crystal, functional, adsorbate Ni–N bond length [Å]
Ni(CH3CH(CH3)NC(CH3)NC(CH3)CH3) adsorbed on Ni-terminated δ-Ni2Si(100) (axes b < a < c), rev-vdW-DF2, 1.92